{"compound": "Si dangling bond (backed by two N and one O) with Sb in place of the Si near the interface of SiO2 on Si3N4", "system": "0.7 Å into the amorphous Si3N4 from interface 2", "method": "HISS", "remark": "one site in one model; not checked against measurements", "passivation reaction energy (negative if exothermic) exchanging atoms with rhombohedral Sb and Si (Fermi level at mid-gap of amorphous Si3N4) [eV]": 1.30}